Relaxed structures from a DFT study of interstitial O near the interface of amorphous HfO2 on amorphous InGa3Zn2O8

They can include metastable forms and reference structures, such as a clean host or a free molecule. Learned potentials proposed many of the starting structures, and made any amorphous part.

A periodic cell (Ga30Hf40In10O161Zn20, charge -2), relaxed in r2SCAN:
261
Lattice="11 0 0 0 11 0 0 0 25.96" pbc="T T T"
O 6.278 8.37 0.017
Ga 0.861 4.822 0.194
O 0.628 1.294 0.365
Ga 1.816 9.345 0.591
O 4.283 10.983 0.661
O 4.494 5.714 0.753
O 10.282 5.828 0.933
O 0.455 8.112 0.863
O 3.431 8.447 0.917
Zn 4.788 1.866 1.037
In 9.715 2.419 1.089
O 7.774 9.886 1.274
O 1.8 5.514 1.686
O 7.159 5.857 1.732
Zn 7.315 0.752 1.78
Zn 7.082 7.995 1.808
In 9.832 9.781 1.812
O 1.052 10.382 1.975
Ga 1.409 1.274 2.127
O 6.213 2.669 2.146
Zn 5.642 4.576 2.094
Ga 4.519 9.826 2.138
O 3.15 1.998 2.203
O 0.565 3.009 2.34
Ga 0.487 6.791 2.283
O 9.049 7.742 2.355
O 9.357 0.841 2.46
In 3.421 6.743 2.541
O 8.989 3.766 2.632
Ga 8.873 5.677 2.559
Zn 2.533 3.802 2.679
O 5.139 8.063 2.857
O 5.875 0.007 2.954
O 1.7 7.915 3.122
O 4.114 4.844 3.344
O 3.335 10.261 3.485
Zn 7.529 2.893 3.614
O 10.592 5.805 3.571
Zn 4.212 1.076 3.805
Ga 10.942 4.003 3.813
Ga 1.534 9.713 3.771
O 10.267 9.675 3.972
O 1.121 0.813 4.125
O 8.182 6.112 4.329
In 10.004 0.764 4.547
In 9.044 8.015 4.511
O 7.093 8.917 4.482
O 1.67 4.01 4.651
Ga 5.484 7.998 4.671
Ga 6.734 10.707 4.719
O 7.895 1.234 4.779
O 3.156 6.629 4.903
O 3.727 2.553 5.042
O 10.127 2.933 5.087
O 6.604 3.683 5.077
Ga 3.334 4.79 5.147
O 5.219 0.435 5.474
Ga 7.157 5.303 5.562
O 5.788 6.51 5.643
O 1.523 9.25 5.577
In 1.943 1.85 5.771
Ga 2.601 7.883 6.053
Zn 5.145 3.007 6.214
O 4.411 8.707 6.169
O 9.729 7.93 6.456
O 7.542 10.524 6.616
O 10.361 0.28 6.651
Ga 7.691 1.355 6.685
Zn 10.954 9.413 6.683
Ga 10.327 3.43 6.845
Ga 4.425 10.506 6.797
O 4.034 4.586 6.88
O 2.773 0.245 7.182
O 0.923 2.665 7.35
O 7.828 5.288 7.307
Zn 5.482 7.28 7.341
O 10.41 5.164 7.356
O 6.348 2.32 7.515
Ga 8.996 6.725 7.618
O 9.005 2.345 7.677
O 1.871 7.495 7.7
O 7.278 7.817 8.069
Zn 0.843 5.901 8.271
Ga 7.114 9.685 8.306
O 5.437 10.524 8.315
Ga 9.93 0.567 8.458
O 0.301 9.953 8.718
In 7.568 3.717 8.754
Ga 4.107 4.761 8.791
Ga 2.145 10.547 8.789
O 4.434 6.817 8.859
Zn 1.708 2.738 9.035
Zn 5.481 1.467 9.062
O 3.732 2.927 9.076
O 8.363 10.761 9.142
O 10.096 7.017 9.176
Ga 2.736 7.518 9.393
O 5.901 4.795 9.513
O 3.326 9.312 9.49
O 2.31 5.559 9.557
O 1.965 0.924 9.946
Ga 10.719 8.658 9.985
O 7.088 2.168 10.119
In 6.239 6.828 10.099
O 10.07 1.277 10.22
O 6.389 9.005 10.314
O 8.766 4.265 10.498
O 1.28 7.899 10.611
O 4.83 0.72 10.686
O 1.079 3.321 10.736
Ga 9.47 5.966 10.698
Ga 4.765 9.913 10.659
Ga 8.249 0.854 10.81
O 8.087 7.057 11.003
In 3.44 2.151 11.099
Zn 0.617 0.521 11.257
O 9.685 9.407 11.274
Ga 1.818 4.943 11.428
O 3.558 4.192 11.563
Ga 7.899 8.945 11.625
Zn 7.254 3.397 11.692
O 10.921 5.514 11.673
In 10.275 3.109 11.941
O 5.179 6.703 11.886
O 7.413 10.782 12.105
O 4.293 9.376 12.34
O 8.441 2.005 12.44
O 1.206 9.999 12.361
Ga 4.833 5.066 12.498
Ga 1.279 8.139 12.537
O 2.113 6.428 12.79
O 3.054 1.31 12.932
O 0.164 1.42 12.983
O 6.07 3.839 13.053
Zn 5.567 8.183 13.171
O 1.28 3.948 13.259
O 7.469 8.33 13.292
Zn 3.046 10.363 13.393
Zn 10.583 10.419 13.387
O 10.651 7.613 13.468
O 9.627 4.257 13.689
Hf 0.135 5.634 13.834
Hf 7.457 0.78 13.957
Hf 1.782 2.258 14.071
O 4.252 5.194 14.281
O 2.195 8.516 14.265
Zn 8.987 7.997 14.379
O 8.965 10.643 14.524
Hf 3.186 6.835 14.755
O 5.753 1.797 14.854
O 4.967 7.806 14.983
Hf 5.324 3.736 15.155
O 0.323 10.422 15.22
O 6.25 10.397 15.234
O 8.6 2.087 15.252
O 1.601 5.644 15.294
O 3.102 10.768 15.373
O 3.202 2.918 15.491
O 7.058 4.847 15.609
O 10.05 5.851 15.63
Hf 8.918 4.113 15.65
O 0.729 1.898 15.775
Hf 10.015 0.777 16.025
O 8.115 7.904 16.075
Hf 1.634 9.338 16.145
Hf 4.79 0.479 16.203
Hf 6.239 8.651 16.361
O 2.725 7.496 16.683
O 0.028 8.007 16.825
O 0.016 3.953 16.992
Hf 0.649 6.066 17.021
Hf 1.925 2.907 17.174
O 5.325 3.896 17.179
O 4.806 9.691 17.469
O 9.924 10.329 17.508
O 5.543 7.105 17.611
O 6.072 1.091 17.69
O 8.466 4.208 17.656
O 3.547 1.697 17.845
O 9.621 1.777 17.831
Hf 6.806 5.45 17.831
Hf 9.144 8.399 17.781
O 2.218 9.968 17.927
O 2.19 4.765 18.004
O 7.38 9.478 18.04
Hf 3.711 8.018 18.428
O 1.104 1.66 18.62
O 8.236 6.722 18.667
Hf 5.292 2.69 18.841
Hf 10.089 3.577 18.819
O 10.782 5.692 18.89
O 1.73 7.493 19.109
Hf 10.198 0.391 19.2
Hf 2.735 0.391 19.315
Hf 6.584 10.917 19.312
O 6.172 4.593 19.515
O 3.887 6.318 19.629
O 10.128 8.328 19.595
O 6.996 2.005 19.842
Hf 1.815 5.569 19.899
O 4.696 0.865 20.003
O 3.53 9.363 20.048
O 8.493 10.749 20.139
O 8.896 4.436 20.239
O 0.844 10.659 20.178
O 0.776 3.841 20.297
O 9.917 2.018 20.434
O 4.184 3.362 20.443
Hf 9.459 6.406 20.43
Hf 0.916 8.675 20.562
O 6.239 9.737 20.995
O 2.393 1.51 21.144
Hf 4.748 5.251 21.182
Hf 7.619 3.247 21.283
O 0.396 6.687 21.31
O 8.088 7.624 21.337
Hf 0.599 2.257 21.502
O 2.687 5.543 21.738
Hf 8.185 9.572 21.831
Hf 4.446 9.004 21.872
Hf 4.216 1.955 22.026
O 6.632 4.858 22.032
O 5.32 7.128 21.999
O 10.322 9.39 21.982
O 2.334 8.38 22.105
O 6.227 2.107 22.516
O 9.114 5.636 22.475
O 4.258 10.916 22.542
O 8.697 2.767 22.941
O 4.235 3.924 22.92
Hf 7.24 6.633 22.958
O 0.482 3.433 23.117
Hf 1.666 6.715 23.069
O 0.452 0.9 23.229
O 7.208 8.675 23.488
O 8.712 10.726 23.494
Hf 10.725 10.115 23.775
Hf 9.668 4.317 23.86
O 3.175 1.666 24.03
O 0.411 8.166 23.994
O 4.278 8.873 24.035
Hf 7.093 2.174 24.418
O 3.119 6.317 24.412
O 0.322 5.747 24.496
O 5.799 5.935 24.494
Hf 3.934 10.81 24.573
O 6.088 0.27 24.689
Hf 1.278 2.146 24.663
O 8.477 6.586 24.741
Hf 4.152 4.454 24.802
O 1.913 10.262 24.969
O 8.037 3.911 25.065
Hf 7.519 9.915 25.134
O 5.423 2.965 25.407
Hf 10.213 7.318 25.379
Hf 4.62 7.427 25.413
O 10.675 3.465 25.53
O 2.331 3.795 25.489
O 9.629 9.38 25.468
Zn 7.222 5.472 25.83
O 8.186 1.272 25.924

A periodic cell (Ga30Hf40In10O161Zn20), relaxed in r2SCAN:
261
Lattice="11 0 0 0 11 0 0 0 25.96" pbc="T T T"
Ga 0.894 4.814 0.193
O 0.642 1.31 0.373
Ga 1.853 9.335 0.547
O 4.535 5.709 0.736
O 4.32 10.961 0.659
O 0.633 7.979 0.76
O 10.305 5.78 0.95
O 3.49 8.436 0.927
Zn 4.772 1.866 0.97
In 9.742 2.414 1.066
O 7.713 9.928 1.308
Zn 7.27 0.804 1.714
O 1.859 5.473 1.694
O 7.205 5.85 1.696
Zn 7.157 7.959 1.747
In 9.802 9.829 1.803
O 1.046 10.341 1.918
Ga 1.419 1.279 2.118
O 6.217 2.591 2.137
Zn 5.714 4.555 2.053
Ga 4.522 9.743 2.101
O 3.176 1.998 2.177
Ga 0.534 6.757 2.242
O 9.151 7.747 2.248
O 0.602 3.024 2.37
O 9.333 0.86 2.468
O 8.911 3.695 2.532
Ga 8.93 5.569 2.474
In 3.481 6.747 2.491
Zn 2.658 3.811 2.699
O 5.27 8.01 2.825
O 5.796 10.992 3.014
O 1.718 7.834 3.167
O 4.251 4.876 3.383
O 3.329 10.155 3.447
Zn 7.587 2.77 3.576
O 10.624 5.794 3.571
Zn 4.085 0.968 3.707
Ga 1.498 9.656 3.728
Ga 0.192 4.049 3.882
O 10.36 9.636 3.93
O 1.182 0.776 4.059
O 8.197 6.04 4.235
In 9.271 7.859 4.426
In 10.096 0.779 4.5
O 7.331 8.818 4.457
Ga 6.778 10.554 4.505
O 1.924 4.161 4.596
Ga 5.801 7.692 4.562
O 8.047 0.897 4.931
O 10.234 2.973 5.032
O 3.425 6.843 4.955
O 6.755 3.398 5.145
Ga 3.482 5.016 5.181
O 3.745 1.956 5.261
Ga 7.337 5.063 5.49
O 5.882 6.169 5.553
O 1.505 9.293 5.582
O 5.887 0.252 5.965
In 1.884 1.421 5.974
Ga 2.556 7.926 6.084
Zn 5.107 2.917 6.162
O 5.389 8.569 6.214
O 9.741 7.893 6.447
O 4.054 9.071 6.453
O 10.789 0.378 6.562
Ga 7.457 1.15 6.739
Zn 10.945 9.374 6.707
Ga 10.396 3.417 6.809
O 4.08 4.487 6.861
Ga 4.652 10.673 7.173
O 1.03 2.743 7.331
O 7.89 5.206 7.266
O 10.474 5.162 7.307
Zn 5.76 6.931 7.325
O 2.933 0.276 7.468
O 6.288 2.315 7.602
O 9.047 2.327 7.568
Ga 9.091 6.639 7.636
O 1.911 7.408 7.72
O 8.276 10.762 7.771
Ga 9.89 0.627 8.22
O 7.408 7.622 8.229
Zn 0.866 5.855 8.338
O 5.718 10.478 8.643
In 7.661 3.622 8.69
O 0.337 9.87 8.669
Ga 4.164 4.673 8.793
O 4.523 6.672 8.803
Ga 7.379 9.427 8.813
Ga 2.141 10.402 8.894
Zn 1.746 2.642 9.039
Zn 5.44 1.593 9.24
O 3.739 2.881 9.187
O 10.175 6.913 9.229
Ga 2.824 7.428 9.394
O 3.403 9.224 9.542
O 5.977 4.653 9.569
O 2.364 5.491 9.608
O 1.903 0.798 10.027
O 9.876 1.033 10.046
Ga 10.683 8.707 10.016
O 7.153 2.089 10.116
O 8.903 9.347 10.104
In 6.281 6.676 10.164
O 8.845 4.18 10.449
O 6.384 8.855 10.447
O 1.316 7.866 10.589
Ga 4.824 9.925 10.642
Ga 9.521 5.894 10.7
O 4.814 0.743 10.832
O 1.111 3.184 10.771
Ga 8.276 0.946 11.018
Zn 0.437 0.451 11.169
In 3.277 2.024 11.243
O 8.102 6.875 11.183
Ga 1.832 4.849 11.415
Zn 7.235 3.502 11.582
O 3.518 4.05 11.713
O 10.954 5.355 11.696
Ga 7.916 8.826 11.663
O 5.047 6.707 11.848
O 0.037 9.612 11.856
In 10.268 3.158 12.028
O 7.652 10.696 12.206
O 4.473 9.378 12.355
O 8.344 2.11 12.513
Ga 4.727 5.088 12.524
Ga 1.121 8.06 12.483
O 10.96 1.302 12.848
O 2.086 6.344 12.815
O 2.797 0.956 12.957
O 6.228 4.154 12.986
Zn 5.662 8.089 13.171
O 1.253 3.736 13.355
O 10.571 7.436 13.412
O 7.565 8.272 13.363
Zn 10.347 10.4 13.482
Zn 3.45 10.232 13.631
O 9.677 4.222 13.803
Hf 0.225 5.544 13.876
O 2.093 8.638 14.05
Hf 7.398 0.818 14.085
Hf 1.545 1.957 14.119
O 4.281 5.266 14.37
Zn 8.904 7.498 14.516
O 5.716 2.038 14.701
Hf 3.164 6.947 14.701
O 8.894 10.678 14.739
Hf 5.708 4.029 15.048
O 4.905 7.968 14.957
O 0.5 10.779 15.058
O 8.462 2.145 15.338
O 6.105 10.626 15.268
O 1.647 5.696 15.359
O 3.029 2.468 15.506
O 3.286 10.594 15.53
O 7.301 5.075 15.598
O 10.057 5.965 15.62
O 0.409 2.164 15.793
Hf 9.109 4.106 15.801
Hf 9.921 0.847 16.113
Hf 4.592 0.999 16.111
O 7.947 7.904 16.144
Hf 1.558 9.469 16.156
Hf 6.156 8.87 16.419
O 2.7 7.686 16.598
O 10.989 8.117 16.71
O 5.39 3.934 17.031
O 10.948 4.12 17.044
Hf 0.676 6.212 17.078
Hf 1.824 2.99 17.165
O 5.47 7.181 17.536
O 10.102 10.386 17.509
O 5.939 1.199 17.613
O 8.426 4.267 17.715
Hf 9.129 8.494 17.741
Hf 6.839 5.627 17.8
O 9.507 1.831 17.892
O 3.485 1.868 17.898
O 4.933 9.705 17.927
O 7.481 9.696 17.902
O 2.133 10.108 17.898
O 2.179 4.83 18.01
Hf 3.683 8.075 18.431
O 1.03 1.793 18.589
O 8.233 6.844 18.671
Hf 5.275 2.835 18.802
Hf 10.048 3.644 18.89
O 10.748 5.76 18.901
O 1.653 7.509 18.98
Hf 6.404 10.93 19.219
Hf 10.07 0.42 19.261
Hf 2.667 0.497 19.327
O 6.059 4.771 19.414
O 10.136 8.43 19.542
O 3.838 6.458 19.68
O 6.916 2.088 19.794
Hf 1.783 5.62 19.92
O 4.626 0.921 19.996
O 3.25 9.411 20.093
O 8.359 10.8 20.122
O 8.842 4.521 20.249
O 0.772 10.784 20.187
O 0.72 3.905 20.323
O 4.182 3.43 20.429
Hf 9.468 6.49 20.436
O 9.837 2.086 20.475
Hf 0.969 8.764 20.512
O 6.142 9.73 20.933
O 2.362 1.602 21.142
Hf 4.752 5.309 21.171
Hf 7.639 3.228 21.285
O 0.416 6.782 21.265
O 8.054 7.669 21.305
Hf 0.555 2.294 21.525
O 2.664 5.572 21.745
Hf 8.11 9.609 21.8
Hf 4.371 9.023 21.861
O 10.271 9.459 21.922
Hf 4.218 1.992 21.994
O 6.652 4.877 21.973
O 5.307 7.161 22.016
O 2.287 8.424 22.156
O 6.238 2.118 22.5
O 9.153 5.696 22.456
O 4.228 10.941 22.515
O 4.255 3.954 22.895
Hf 7.254 6.65 22.935
O 8.709 2.801 22.956
O 0.483 3.465 23.126
Hf 1.64 6.741 23.076
O 0.438 0.915 23.224
O 7.231 8.679 23.488
O 8.684 10.742 23.489
Hf 10.672 10.131 23.732
Hf 9.662 4.38 23.885
O 0.308 8.174 23.944
O 3.185 1.696 24.019
O 4.299 8.899 24.016
Hf 7.118 2.178 24.4
O 3.12 6.341 24.406
O 0.332 5.768 24.52
O 5.811 5.936 24.459
Hf 3.943 10.841 24.551
O 6.086 0.284 24.671
Hf 1.28 2.156 24.654
O 8.51 6.519 24.724
Hf 4.154 4.46 24.778
O 1.946 10.27 24.947
O 8.051 3.893 25.089
Hf 7.512 9.938 25.136
O 5.437 2.981 25.397
Hf 10.21 7.339 25.405
Hf 4.654 7.431 25.362
O 10.693 3.469 25.515
O 2.349 3.795 25.474
O 9.632 9.399 25.516
Zn 7.208 5.458 25.798
O 8.209 1.24 25.886
O 6.322 8.355 25.944

A periodic cell (Ga30Hf40In10O161Zn20), relaxed in r2SCAN:
261
Lattice="11 0 0 0 11 0 0 0 25.96" pbc="T T T"
O 6.294 8.371 0.015
Ga 0.879 4.832 0.171
O 0.66 1.329 0.385
Ga 1.822 9.347 0.543
O 4.521 5.731 0.734
O 4.302 10.983 0.663
O 0.535 8.05 0.809
O 10.28 5.804 0.931
O 3.453 8.452 0.908
Zn 4.766 1.889 0.998
In 9.77 2.418 1.09
O 7.69 9.972 1.323
Zn 7.279 0.873 1.665
O 1.835 5.492 1.663
O 7.177 5.845 1.697
Zn 7.084 7.972 1.807
In 9.794 9.796 1.807
O 1.051 10.352 1.933
Ga 1.437 1.274 2.13
O 6.252 2.612 2.119
Zn 5.708 4.559 2.072
Ga 4.503 9.778 2.099
O 3.179 2.011 2.195
Ga 0.528 6.766 2.242
O 9.053 7.76 2.272
O 0.604 3.014 2.402
O 9.36 0.836 2.456
Ga 8.897 5.589 2.481
In 3.475 6.739 2.473
O 8.938 3.705 2.559
Zn 2.619 3.815 2.728
O 5.209 8.075 2.853
O 5.793 0.057 3.01
O 1.725 7.839 3.149
O 4.241 4.866 3.37
O 10.579 5.833 3.545
O 3.346 10.174 3.478
Zn 7.564 2.867 3.62
Ga 1.518 9.646 3.723
Zn 4.065 0.998 3.793
Ga 0.134 4.086 3.873
O 10.308 9.619 3.973
O 1.191 0.732 4.065
O 8.186 5.988 4.259
Ga 6.961 10.589 4.315
In 9.157 7.844 4.442
In 10.121 0.802 4.472
O 7.204 8.801 4.475
O 1.847 4.367 4.55
Ga 5.482 7.904 4.696
O 8.051 1.041 4.883
O 3.495 6.852 4.878
O 10.257 2.966 5.043
O 6.578 3.56 5.074
O 3.521 2.213 5.176
Ga 3.467 4.992 5.163
Ga 7.205 5.181 5.537
O 1.611 9.272 5.577
O 5.95 6.488 5.718
O 5.098 0.577 5.805
In 1.88 1.273 6.022
Ga 2.745 7.972 6.1
O 6.354 10.742 6.1
Zn 5.069 2.846 6.158
O 4.55 8.685 6.333
O 9.734 7.88 6.444
O 10.81 0.324 6.541
Zn 10.997 9.317 6.638
Ga 7.639 1.125 6.78
Ga 10.445 3.399 6.813
O 4.126 4.527 6.843
Ga 4.607 10.339 7.179
O 1.045 2.658 7.346
O 10.511 5.143 7.315
O 7.923 5.179 7.267
O 2.902 0.007 7.422
Zn 5.632 7.233 7.413
O 6.368 2.25 7.526
O 9.116 2.281 7.582
Ga 9.095 6.616 7.622
O 2.015 7.431 7.706
O 8.377 10.734 7.844
O 7.39 7.652 8.236
Ga 10.011 0.556 8.27
Zn 0.909 5.886 8.284
O 5.729 10.414 8.62
In 7.684 3.592 8.664
O 0.313 9.86 8.673
Ga 4.21 4.654 8.766
O 4.535 6.653 8.886
Ga 7.424 9.427 8.859
Ga 2.128 10.331 8.941
Zn 1.77 2.657 9.044
Zn 5.482 1.505 9.15
O 3.777 2.851 9.135
O 10.18 6.916 9.214
Ga 2.837 7.387 9.439
O 3.445 9.184 9.54
O 6.008 4.614 9.574
O 2.353 5.468 9.598
O 1.939 0.775 10.014
Ga 10.68 8.697 10.035
O 9.929 1.028 10.086
O 7.178 2.038 10.075
In 6.322 6.641 10.178
O 8.919 9.343 10.159
O 8.852 4.162 10.434
O 6.405 8.842 10.479
O 1.326 7.875 10.585
Ga 9.54 5.873 10.677
Ga 4.844 9.897 10.666
O 4.854 0.718 10.788
O 1.129 3.15 10.776
Ga 8.303 0.922 11.016
Zn 0.502 0.473 11.213
In 3.337 2.01 11.207
O 8.134 6.861 11.191
Ga 1.839 4.818 11.42
Zn 7.205 3.465 11.539
O 3.546 4.043 11.669
O 10.964 5.335 11.684
Ga 7.925 8.809 11.7
O 5.076 6.698 11.855
O 0.077 9.623 11.868
In 10.257 3.144 12.009
O 7.667 10.686 12.221
O 4.469 9.368 12.373
O 8.34 2.105 12.497
Ga 4.736 5.078 12.518
Ga 1.133 8.062 12.491
O 2.098 6.349 12.805
O 2.813 0.965 12.93
O 10.976 1.317 12.877
O 6.227 4.123 12.97
Zn 5.663 8.074 13.187
O 1.303 3.764 13.332
O 10.573 7.431 13.396
O 7.567 8.247 13.39
Zn 10.357 10.399 13.486
Zn 3.445 10.238 13.639
O 9.711 4.197 13.804
Hf 0.232 5.543 13.864
Hf 7.408 0.814 14.087
Hf 1.586 1.994 14.101
O 2.1 8.632 14.06
O 4.284 5.258 14.358
Zn 8.911 7.472 14.537
O 5.73 2.03 14.704
Hf 3.167 6.939 14.704
O 8.9 10.673 14.743
Hf 5.708 4.02 15.043
O 4.904 7.959 14.968
O 0.493 10.749 15.068
O 8.481 2.142 15.33
O 6.109 10.619 15.266
O 1.645 5.691 15.354
O 3.063 2.488 15.496
O 3.279 10.604 15.53
O 7.303 5.066 15.582
O 10.054 5.965 15.605
O 0.449 2.152 15.777
Hf 9.11 4.102 15.796
Hf 9.942 0.845 16.105
Hf 4.603 0.993 16.113
O 7.943 7.885 16.161
Hf 1.56 9.459 16.161
Hf 6.159 8.867 16.424
O 2.697 7.674 16.603
O 10.985 8.11 16.713
O 5.395 3.94 17.028
O 10.949 4.115 17.032
Hf 0.675 6.206 17.075
Hf 1.835 2.99 17.16
O 5.469 7.186 17.546
O 10.099 10.385 17.508
O 5.95 1.206 17.611
O 8.43 4.274 17.71
Hf 9.128 8.494 17.747
Hf 6.84 5.631 17.799
O 9.521 1.835 17.881
O 3.493 1.865 17.889
O 4.929 9.715 17.918
O 7.48 9.696 17.903
O 2.137 10.099 17.902
O 2.174 4.832 18.008
Hf 3.679 8.08 18.435
O 1.043 1.795 18.581
O 8.228 6.845 18.683
Hf 5.277 2.84 18.8
Hf 10.052 3.648 18.888
O 10.744 5.762 18.898
O 1.65 7.516 18.988
Hf 6.403 10.936 19.217
Hf 10.065 0.422 19.257
Hf 2.67 0.498 19.323
O 6.063 4.773 19.412
O 10.13 8.433 19.546
O 3.832 6.454 19.672
O 6.917 2.095 19.793
Hf 1.778 5.625 19.922
O 4.628 0.929 19.991
O 3.253 9.419 20.095
O 8.355 10.805 20.121
O 0.767 10.79 20.185
O 0.722 3.905 20.321
O 8.848 4.525 20.254
O 4.18 3.436 20.426
Hf 9.46 6.496 20.443
O 9.843 2.089 20.462
Hf 0.962 8.771 20.515
O 6.135 9.736 20.925
O 2.363 1.6 21.138
Hf 4.743 5.316 21.171
Hf 7.627 3.242 21.282
O 0.407 6.786 21.267
O 8.052 7.678 21.316
Hf 0.556 2.289 21.52
O 2.658 5.584 21.745
Hf 8.095 9.621 21.805
Hf 4.368 9.037 21.866
O 10.262 9.463 21.927
Hf 4.214 2.002 21.996
O 6.643 4.89 21.971
O 5.292 7.171 22.009
O 2.28 8.435 22.152
O 6.233 2.13 22.5
O 9.138 5.705 22.471
O 4.237 10.955 22.521
O 8.711 2.793 22.936
O 4.248 3.964 22.895
Hf 7.233 6.665 22.941
O 0.485 3.465 23.119
Hf 1.633 6.755 23.076
O 0.426 0.922 23.224
O 7.176 8.702 23.48
O 8.665 10.745 23.488
Hf 10.656 10.141 23.735
Hf 9.665 4.363 23.861
O 3.179 1.705 24.012
O 0.319 8.194 23.964
O 4.28 8.914 24.018
Hf 7.11 2.197 24.4
O 3.101 6.353 24.409
O 0.309 5.779 24.503
O 5.788 5.955 24.456
Hf 3.936 10.854 24.558
O 6.084 0.304 24.693
Hf 1.28 2.159 24.655
O 8.461 6.603 24.73
Hf 4.148 4.473 24.779
O 1.932 10.294 24.949
O 8.024 3.942 25.034
Hf 7.493 9.933 25.144
O 5.425 2.993 25.401
Hf 10.185 7.344 25.395
Hf 4.632 7.449 25.366
O 10.681 3.476 25.514
O 2.336 3.808 25.458
O 9.6 9.409 25.508
Zn 7.197 5.492 25.796
O 8.234 1.294 25.873
